rev-vdW-DF2 run on the reaction CH2CH* → C2H2* + H* on Si-terminated NiSi2(111) (remark: not checked against measurements) finished: reaction energy E_rxn, non-interacting separate adsorbates = 0.37 eV
r2SCAN+rVV10//rev-vdW-DF2 run on decomposition of surface-bound CCHCHCHCHC to surface-bound CCHCHCHCC and hydrogen adatom on Ir(111) (remark: not checked against measurements) finished: reaction energy E_rxn, non-interacting separate adsorbates = 0.55 eV
r2SCAN+rVV10//rev-vdW-DF2 run on reaction Ru(Me-amd)* → Ru* + Me-amd* on Ru(10-11), Me-amd: N,N'-dimethylacetamidinate (remark: this method puts whole depositions too far uphill) finished: reaction energy E_rxn, non-interacting separate adsorbates = -0.31 eV
RPBE//rev-vdW-DF2 run on the reaction Ti(CH3CH(CH3)O)4(NH)* + H* → Ti(CH3CH(CH3)O)3(NH)* + CH3CH(CH3)OH* on N/Ti-terminated TiN(100) (remark: this method puts whole depositions too far uphill) finished: reaction energy E_rxn, non-interacting separate adsorbates = 0.06 eV
rev-vdW-DF2 run on acetylacetone dissociation (Hacac* → acac* + H*) on Rh(211), Hacac: acetylacetone (enol), acac: acetylacetonate (remark: not checked against measurements) finished: reaction energy E_rxn, non-interacting separate adsorbates = -0.25 eV
ωB97M-V//r2SCAN+rVV10 run on amorphous SiO2 with 4.1 OH/nm², reaction O-H* + Si2Cl6 → O-SiCl3* + SiHCl3, 1.45 nm² of surface per supercell (remark: not checked against measurements; one patch of a glass that a learned potential made; the slab has a lower form) finished: ΔE_rxn (separated reactants → adsorbed products) = -2.18 eV, overall reaction energy, separated reactants to separated products = -1.51 eV, reaction energy from the separated reactants to the separated products, with the surface annealed = -1.65 eV, by-product desorption energy = 0.68 eV
rev-vdW-DF2//r2SCAN+rVV10 run on clean C54-TiSi2(001), reaction MoO2Cl2 → MoOCl2* + O* at a full inhibitor layer of 3-hexyne (bound by hexyne → C6H9* + H*; 2.6 per nm²), 1.57 nm² of surface per supercell (remark: not checked against measurements; the slab has a lower form) finished: ΔE_rxn (separated reactants → adsorbed products) = -1.89 eV
optB88-vdW//r2SCAN+rVV10 run on clean Mo(110), reaction [C2H5O]* + Mo(NtBu)2(NMe2)2 → NMe2* + [C2H5O]Mo(NtBu)2(NMe2) (Mo(NtBu)2(NMe2)2 = bis(tert-butylimido)bis(dimethylamido)molybdenum) at a full inhibitor layer of ethanol (bound by EtOH → C2H5O* + ½ H2; 5.9 per nm²), 1.54 nm² of surface per supercell (remark: not checked against measurements) finished: ΔE_rxn (separated reactants → adsorbed products) = 0.24 eV
r2SCAN+rVV10//rev-vdW-DF2 run on *CH2CH → *CH2C + *H on NbSi2(10-12) (Si-terminated) (remark: not checked against measurements) finished: reaction energy E_rxn, non-interacting separate adsorbates = 0.00 eV
ωB97M-V//r2SCAN+rVV10 run on amorphous HfO2 with 6.7 OH/nm², reaction O-H* + HfCp(NMe2)3 → O-Hf(NMe2)3* + CpH (HfCp(NMe2)3 = (cyclopentadienyl)tris(dimethylamido)hafnium), 1.19 nm² of surface per supercell (remark: not checked against measurements; one patch of a glass that a learned potential made) finished: reaction energy from the separated reactants to the separated products, with the surface annealed = -0.68 eV
optB88-vdW//rev-vdW-DF2 run on CHNH2(ads) → NH2(ads) + CH(ads) on IrSi(011) with Si termination, axes b < a < c (remark: not checked against measurements) finished: reaction energy E_rxn, non-interacting separate adsorbates = 0.00 eV
rev-vdW-DF2 run on the reaction Al(CH3)I* → Al(CH3)* + I* on Al/Sc-terminated Al3Sc(111) (remark: this method puts whole depositions too far uphill) finished: reaction energy E_rxn, non-interacting separate adsorbates = -0.13 eV